DFT results

| Formula | Symmetry | Functional | Bandgap (r2SCAN, SOC included) [eV] | expt. |
|---|---|---|---|---|
| rhombohedral Br8Cs4K3Na | R-3m | r2SCAN + SOC | 4.71 | - |
| orthorhombic C2H12F6N2Si | Pnnm | r2SCAN + SOC | 7.95 | - |
| orthorhombic Ba2F2Se | Fddd | r2SCAN + SOC | 3.05 | - |
| orthorhombic AuNa2P | Cmcm | r2SCAN + SOC | 0.40 | - |
| monoclinic Ba6OSi2 | P2_1/c | r2SCAN + SOC | 0.14 | - |
| monoclinic Cl6K3Sc | P2_1/c | r2SCAN + SOC | 4.43 | - |
| hexagonal FP3Sr5 | P6_3/mcm | r2SCAN + SOC | 1.20 | - |
| orthorhombic CuLa2RbS4 | Cmcm | r2SCAN + SOC | 1.27 | - |
| monoclinic CaF5Lu | C2/c | r2SCAN + SOC | 6.90 | - |
| orthorhombic Ra3S7Th | Imm2 | r2SCAN + SOC | 2.10 | - |
| hexagonal CFMgO3Rb | P-62m | r2SCAN + SOC | 5.58 | - |
| rhombohedral H2PoZr | R3m | r2SCAN + SOC | 0.06 | - |
| monoclinic C6H8N2O | P2_1/c | r2SCAN + SOC | 3.46 | - |
| rhombohedral S2Zr | R-3m | r2SCAN + SOC | 1.11 | S2Zr (P-3m1): band gap = 1.82 eV |
| Ca2B2O5 | P21/c | r2SCAN + SOC | 5.48 | - |
| trigonal HgS2Zn | P3m1 | r2SCAN + SOC | 0.80 | - |